reaction Ru(CH2CHCHCH2)(PhEt)* → Ru(CH2CHCHCH2)* + PhEt* on Ru(10-11), PhEt: ethylbenzene | harmonic transition-state theory on rev-vdW-DF2 (remark: this method missed its lab check on barriers; the barrier may be too low, as DFT didn't follow the whole path; the barrier may be far too high, as the path may not begin at the reactant's lowest pose) | log10 of the forward rate constant in s⁻¹ at 200 °C: 7.7 | log10 of the forward rate constant in s⁻¹ at 300 °C: 8.6 | log10 of the forward rate constant in s⁻¹ at 400 °C: 9.2 | log10 of the site-normalized backward rate constant in s⁻¹ at unit coverages, 300 °C: 5.5 | log10 of the reaction probability per gas-surface collision at 300 °C: 0.0
reaction Mo((CH3)3CN)2(N(CH3)2)2* + H* → Mo((CH3)3CN)2(N(CH3)2)* + HN(CH3)2* on Mo(111) | harmonic transition-state theory on rev-vdW-DF2 (remark: this method missed its lab check on barriers; only an estimate, as no saddle converged) | base-10 logarithm of the per-site forward rate constant in s⁻¹ at 200 °C and unit coverages: 13.0 | base-10 logarithm of the per-site forward rate constant in s⁻¹ at 300 °C and unit coverages: 13.1 | base-10 logarithm of the per-site forward rate constant in s⁻¹ at 400 °C and unit coverages: 13.1 | log10 of the site-normalized backward rate constant in s⁻¹ at unit coverages, 300 °C: 2.3
the reaction RhCl(PF3)2* + Si* → Rh(PF3)2* + SiCl* on Rh(111) precovered with 10.2 Si per nm², 1.57 nm² cell | harmonic transition-state theory on optB88-vdW//rev-vdW-DF2 (remark: the same calculation in rev-vdW-DF2 missed its lab check on clean surfaces' barriers; an adsorbed state may be short-lived; it may split as it lands; the surface itself rearranges; the barrier may be too low, as DFT didn't follow the whole path; may be too fast, as any rise to the separated fragments isn't counted) | base-10 logarithm of the per-site forward rate constant in s⁻¹ at 200 °C and unit coverages: 7.8 | base-10 logarithm of the per-site forward rate constant in s⁻¹ at 300 °C and unit coverages: 8.6 | base-10 logarithm of the per-site forward rate constant in s⁻¹ at 400 °C and unit coverages: 9.3